Calculated properties

| Crystal | System | Method | Remark | Result |
|---|---|---|---|---|
| the reaction TiBr2* + H* → TiBr* + HBr* on Si-terminated TiSi(210) (axes b < c < a) | - | r²SCAN+rVV10//rev-vdW-DF2 | this method puts whole depositions too far uphill | reaction energy with each species adsorbed separately 2.27 eV |
| an interstitial O2 molecule in amorphous InGaZnO4 (cooled at 270 K/ps) | at a site beside a void where it rests at charge 0 as a triplet O2 molecule, with O bonded to no metal, and O bonded to no metal | DD-PBE0 | a learned potential made the glass; not checked against measurements, and a related check on crystals missed; one site in one model; includes a lasting rearrangement of the glass | (0/2-) charge transition level below the CBM 1.23 eV; (0/1-) charge transition level below the CBM 1.14 eV; (1-/2-) charge transition level below the CBM 1.31 eV |
| gas-phase dissociative ionization e⁻ + Rh(acac)(CO) → Rh(acac)⁺ + CO + 2 e⁻ | acac: acetylacetonato | r²SCAN-D4//ωB97X-D3(BJ) | not checked against measurements | thermodynamic energy threshold E_thr at 0 K 9.42 eV |
| CN adsorbed on Si-terminated IrSi(011) (axes b < a < c) | - | r²SCAN+rVV10//rev-vdW-DF2 | the same calculation in rev-vdW-DF2 missed its lab check | E_form (ref. CH4(g), NH3(g), H2(g)) 2.66 eV |
| HfSiO4 (amorphous) | one Ar atom | transition-state theory on r²SCAN+rVV10 | not checked against measurements; a learned potential made the glass; uncertain by an order of magnitude or more; a real film may be far more permeable; in some cells the top is approximate, as no saddle converged | log10 P (P in mol m⁻¹ s⁻¹ Pa⁻¹, dilute gas, 25 °C, median of 5 cells) -48.8; log10 P (P in mol m⁻¹ s⁻¹ Pa⁻¹, dilute gas, 200 °C, median of 5 cells) -36.0; log10 P (P in mol m⁻¹ s⁻¹ Pa⁻¹, dilute gas, 400 °C, median of 5 cells) -29.5; log10 P (P in mol m⁻¹ s⁻¹ Pa⁻¹, dilute gas, 900 °C, median of 5 cells) -22.9 |
| an isolated pair of neutral S and Ti atoms | lowest electronic state found, spin-unrestricted | scalar-relativistic r²SCAN | - | ⟨S^2⟩ at 0.45 Å separation 0.00; ⟨S^2⟩ at 0.5 Å separation 1.09; ⟨S^2⟩ at 0.6 Å separation 6.01; ⟨S^2⟩ at 0.7 Å separation 1.59; ⟨S^2⟩ at 0.8 Å separation 6.01; ⟨S^2⟩ at 0.9 Å separation 6.00 |
| cluster of 2 Sb atoms on α-cristobalite SiO2(101) with 4.9 surface F per nm² | lowest form found, unreacted with the surface | r²SCAN+rVV10 | this method missed its lab check | E_b/n relative to isolated adatoms (positive = attractive) 1.38 eV; ΔE for detaching one adatom to infinite separation on the surface 2.76 eV; binding energy per atom relative to free atoms (positive = bound) 1.55 eV |
| Y in place of Hf paired with a vacancy of O at the 180° domain wall on (010) in polar orthorhombic (Pca21) Hf0.5Zr0.5O2 | with the tetragonal pattern reversed and the polar layers in register, which is locally Pbca, cations ordered in planes that alternate along c, charge +1, defect at (0, 0, 0) and (-0.25, -0.25, 0.25) of the non-polar parent's cell, 3-fold O site, one defect per 53 Å² of wall | r²SCAN+rVV10 | not checked against measurements; uncorrected for its images' field, which can attract the wall; the defect changes its form as the wall passes | absolute value of the defect energy difference between the two domains 0.000 eV |
| Al2O3 (amorphous, 7.2 surface OH per nm²) | Cl atom (in HCl, which has no bond to the surface; bonded to H) of reacted PCl3 (split into Cl2P (on O) and HCl (with H from the slab, with no bond to the surface)), coverage 0.90 per nm² | PBEsol ΔSCF on r²SCAN+rVV10 geometries | not checked against measurements; one small patch, and a learned potential made the glass; the surface is metastable, as it has a lower form; other products may be lower | Cl 2p3/2 binding energy minus that of Cl bonded to P in gaseous PCl3 -0.46 eV |
| bare copper(111) | full inhibitor layer of methanethiol (bound by MeSH → CH3S* + ½ H2), 1.48 nm² cell, 6.1 molecules per nm² | r²SCAN+rVV10 | - | maximum opening diameter after the weakest-bound molecule is lost 2.9 Å; surface coverage θ from the molecules' van der Waals radii 0.96; widest opening diameter 0.6 Å; average layer height above the surface, taken at the molecules' uppermost atoms 4.1 Å |
| H:InP(001)-2×2 | reaction H(g) + H* → H2(g) (abstraction by a radical) at a surface P atom, one H on each dimer, 1.39 nm² cell | RPBE//r²SCAN+rVV10 | r2SCAN+rVV10 missed its lab check on barriers; no saddle was found | ΔE‡_overall, largest rise from any state to a subsequent one, desorption step included 0.00 eV |
| dissociative ionization of gaseous BCl2(OH2) to BCl2⁺ + H2O + 2e⁻ by electron impact | - | r²SCAN-D4//ωB97X-D3(BJ) | not checked against measurements | thermodynamic energy threshold E_thr at 0 K 7.84 eV |
| H-terminated AlN(0001)-(2×2) with N adatoms | reaction SiH4(g) + H* → SiH3* + H2(g) (exchange with a surface group; the molecule's H atom bonds to the surface group's H atom, and the rest of the molecule stays on the surface) at a surface N adatom, 1.00 nm² cell | r²SCAN+rVV10 | not checked against measurements | precursor-state adsorption energy before reaction (negative = bound) -0.25 eV |
| baddeleyite-type hafnia | Ag dopant on a Hf site, net spin 1 μB at charge +2 and 0 μB at charge +1, in a metastable form at charge +1 | DD-r²SCAN | such values missed their lab check | effective vibrational energy ħΩ of the charge +2 state along the +2/+1 configuration coordinate 27 meV; ΔE_rel at q = +1, initial geometry q = +2 1.23 eV; HR factor, q = +1, starting at the q = +2 geometry 36; effective vibrational energy ħΩ of the charge +1 state along the +2/+1 configuration coordinate 30 meV; spectral width of the emission at T = 0 K (e⁻ capture, initial q = +2) 0.53 eV |
| B2 ruthenium aluminide | vacancy on the Ru sublattice | GGA-PBEsol | not checked against measurements | trace of the relaxation volume tensor -1.9 Å3; strain derivative of the formation energy under tensile biaxial strain in the (001) plane 27 meV/%; formation energy change per unit tensile strain under [100] uniaxial stress 9 meV/% |
| Br-terminated Si(100)-(2×1) (one Br per dimer atom) | one impact of a neutral 25 eV Ar atom, incident along the normal, on a line that passes 0.53 Å from Si 2.5 Å below the top and 1.39 Å from Si 3.8 Å below the top, slab at 0 K, at the moment of the greatest force on the projectile | r²SCAN+rVV10 on r²SCAN geometries | not checked against measurements; one trajectory, not a mean | potential energy relative to the slab at rest and the projectile at infinity 12.83 eV |
| splitting of surface-bound SiN into adsorbed nitrogen and silicon atoms on Ir(111) | - | harmonic transition-state theory on r²SCAN+rVV10//rev-vdW-DF2 | the same calculation in rev-vdW-DF2 missed its lab check on barriers | log10 of the rate constant of the forward reaction in s⁻¹ at 200 °C 9.4; log10 of the rate constant of the forward reaction in s⁻¹ at 300 °C 9.9; log10 of the rate constant of the forward reaction in s⁻¹ at 400 °C 10.3; log10 of the reverse reaction rate per site in s⁻¹ at unit coverages and 300 °C 3.6 |
| Ag in place of one Al atom 2.2 Å below the Al/Ir-terminated IrAl(110) surface | - | RPBE on rescaled rev-vdW-DF2 geometries | the same calculation in rev-vdW-DF2 missed its lab check on pure metals | substitution energy E_sub (Ag on the Al site, elemental solid reference states) 3.63 eV; impurity segregation energy, E(this site) − E(same site type 4.4 Å deep) 0.24 eV |
| bromellite (beryllia) | diffusion of interstitial P, path: the lowest for long-range travel, charge -1 | r²SCAN | a rival form or path lies close; not checked against measurements | lowest principal value of the elastic dipole difference, saddle point minus orientation-averaged ground state (positive = expansive) -10.6 eV; middle principal value of the elastic dipole difference between the transition state and the orientational average of the ground state, positive for expansion 1.5 eV; maximum eigenvalue of the elastic dipole difference P_saddle − ⟨P_gs⟩, with ⟨ ⟩ the average over orientations (positive = expansive) 12.8 eV |
| gas-phase ion-pair formation e⁻ + GaMe2(iPr) → GaMe(iPr)⁺ + CH3⁻ + e⁻ | - | B2GP-PLYP-D3(BJ)//ωB97X-D3(BJ) | not checked against measurements | thermodynamic energy threshold E_thr at 0 K 8.93 eV |
| gas-phase reaction CF2CCHC(CF2)OH → CF2CCCCF2 + H2O | - | PBE0-D3(BJ) | not checked against measurements | Δ_rH(298 K) 131.9 kJ mol⁻¹; Δ_rS(298 K, 1 bar) 156 J/(mol K) |
| pristine (-111) facet of m-ZrO2 | surface O atom (bonded to 2 Zr, and to Hf of the adsorbate; 0.1 Å above the adsorbate-free surface's top heavy atom) beside intact adsorbed Hf(NEtMe)4, coverage 0.75 per nm² | HSE06 ΔSCF on r²SCAN+rVV10 geometries | its lab check passed, but had no case like this | O 1s XPS binding energy referred to the vacuum level of the surface before adsorption and calibrated to a single measured peak 534.56 eV; binding energy offset of the oxygen 1s photoemission peak from the substrate's own peak -0.62 eV |
| the reaction MoO2F2* + SiH3* → MoO2F* + SiH3F* on Mo(110) | - | harmonic transition-state theory on RPBE//rev-vdW-DF2 | only an estimate, as no saddle converged | log10 of the forward rate coefficient in s⁻¹ per surface site at 200 °C, for unit coverages of the reactants 4.8; log10 of the forward rate coefficient in s⁻¹ per surface site at 300 °C, for unit coverages of the reactants 6.2; log10 of the forward rate coefficient in s⁻¹ per surface site at 400 °C, for unit coverages of the reactants 7.1; log10 of the reverse reaction rate per site in s⁻¹ at unit coverages and 300 °C 2.0 |
| gaseous GaHMe | name: hydrido(methyl)gallium | ωB97M-V without VV10//ωB97X-D3(BJ) | not checked against measurements | α_iso (static, electronic) 7.90 Å3 |